r2SCAN+rVV10 gives rubidium germanium bromide (space group I4/mcm) a rigidity modulus of 12 GPa and a Young's modulus of elasticity of 31 GPa.
r2SCAN predicts that Be<sub>2</sub>Co<sub>2</sub>Si (space group I4/mmm) has a rigidity modulus of 100 GPa and a Young's modulus of elasticity of 259 GPa.
PBE gives B2 MgGd a rigidity modulus of 20 GPa and a Young's modulus of elasticity of 51 GPa.
r2SCAN gives Al<sub>4</sub>Ca<sub>3</sub>B<sub>12</sub> (space group I4/mmm) a rigidity modulus of 73 GPa and a Young's modulus of elasticity of 182 GPa.
r2SCAN+rVV10 predicts that CsHgI3 (space group P21/c) has a rigidity modulus of 5 GPa and a Young's modulus of elasticity of 12 GPa.
r2SCAN gives CdAuBa (space group P6<sub>3</sub>/mmc) a rigidity modulus of 9 GPa and a Young's modulus of elasticity of 26 GPa.
PBE gives SmNi4Ge (space group Cmmm) a rigidity modulus of 61 GPa and a Young's modulus of elasticity of 160 GPa.
r2SCAN predicts that ScVMoCrC4 (space group P3m1) (no spin) has a rigidity modulus of 152 GPa and a Young's modulus of elasticity of 388 GPa.
r2SCAN gives Sc<sub>3</sub>BN (space group Cmcm) a rigidity modulus of 85.7 GPa and a Young's modulus of elasticity of 209 GPa.
r2SCAN+rVV10 predicts that Be<sub>3</sub>CuK<sub>2</sub>P<sub>3</sub> (space group P6<sub>3</sub>mc) has a rigidity modulus of 39 GPa and a Young's modulus of elasticity of 97 GPa.
PBE predicts that yttrium tetraboride (space group P4/mbm) has a rigidity modulus of 139.9 GPa and a Young's modulus of elasticity of 333 GPa. Experiment gives YB4 (P4/mbm) a Young's modulus of 350 GPa.
r2SCAN predicts that NbNi2Si2 (space group I4/mmm) has a rigidity modulus of 92 GPa and a Young's modulus of elasticity of 241 GPa.
r2SCAN predicts that palladium ditelluride (space group P-3m1) has a rigidity modulus of 22 GPa and a Young's modulus of elasticity of 58 GPa.
PBE gives NdMg (space group Pm-3m) a rigidity modulus of 23 GPa and a Young's modulus of elasticity of 58 GPa.
r2SCAN+rVV10 predicts that CuOHCl (space group P2<sub>1</sub>/c) has a rigidity modulus of 22 GPa and a Young's modulus of elasticity of 57 GPa.
PBE predicts that HoLuS2 (space group R-3m) has a rigidity modulus of 42 GPa and a Young's modulus of elasticity of 111 GPa.
r2SCAN gives WOs5B2 (space group P-6m2) a rigidity modulus of 201 GPa and a Young's modulus of elasticity of 514 GPa.
r2SCAN+rVV10 gives Tl<sub>2</sub>C<sub>15</sub>F<sub>2</sub> (space group P1) a rigidity modulus of 70 GPa and a Young's modulus of elasticity of 170 GPa.
PBE gives AlCrGdB<sub>6</sub> (space group Imm2) a rigidity modulus of 163 GPa and a Young's modulus of elasticity of 385 GPa.
r2SCAN predicts that FeV<sub>3</sub>B<sub>2</sub> (space group Pmm2) has a rigidity modulus of 162 GPa and a Young's modulus of elasticity of 382 GPa.
r2SCAN+rVV10 gives boron oxide (space group P6<sub>3</sub>/m) a rigidity modulus of 26 GPa and a Young's modulus of elasticity of 64 GPa. Experimentally, B2O3 (amorphous) has a shear modulus of 6.8 GPa (glass, listed for glass transition range) and a Young's modulus of 17 GPa.
r2SCAN predicts that NdAu4Sb12 (space group Im-3) has a rigidity modulus of 9 GPa and a Young's modulus of elasticity of 25 GPa.
r2SCAN+rVV10 gives Zn<sub>2</sub>Pd<sub>2</sub>Sr (space group I4/mmm) a rigidity modulus of 25 GPa and a Young's modulus of elasticity of 69 GPa.
r2SCAN gives In<sub>2</sub>Au<sub>7</sub>Pt (space group Pm) a rigidity modulus of 23 GPa and a Young's modulus of elasticity of 67 GPa.
r2SCAN+rVV10 gives DyB3O6 (space group P1) a rigidity modulus of 35.4 GPa and a Young's modulus of elasticity of 89.4 GPa.
r2SCAN+rVV10 predicts that barium nitride (space group R-3c) has a rigidity modulus of 10.3 GPa and a Young's modulus of elasticity of 28.8 GPa.
r2SCAN+rVV10 predicts that TiNa<sub>2</sub>Sb<sub>2</sub>O<sub>8</sub> (space group C2/m) has a rigidity modulus of 36 GPa and a Young's modulus of elasticity of 95 GPa.
r2SCAN gives T2-Al<sub>2</sub>MgC<sub>2</sub> a rigidity modulus of 101 GPa and a Young's modulus of elasticity of 245 GPa.
PBE predicts that sodium hydroxide (space group P2<sub>1</sub>2<sub>1</sub>2<sub>1</sub>) has a rigidity modulus of 10 GPa and a Young's modulus of elasticity of 26 GPa.
r2SCAN+rVV10 gives K3Nb3Si2O13 (space group P31c) a rigidity modulus of 67 GPa and a Young's modulus of elasticity of 166 GPa.
r2SCAN predicts that ULa<sub>2</sub>O<sub>6</sub> (space group P-3m1) has a rigidity modulus of 63 GPa and a Young's modulus of elasticity of 167 GPa.
r2SCAN gives BeSrSi (space group P-6m2) a rigidity modulus of 49 GPa and a Young's modulus of elasticity of 114 GPa.